DFT results

(10$\bar{1}$0)-oriented RhCo$_2$NiAl$_4$ surface in R$\bar{3}$m, 4.7 Å film by GGA-PBEsol (remark: doubtful) -> mean distance to the nearest neighbour 2.412 Å, distance between the film's outermost nuclei 3.558 Å, shortest distance between two atoms 2.356 Å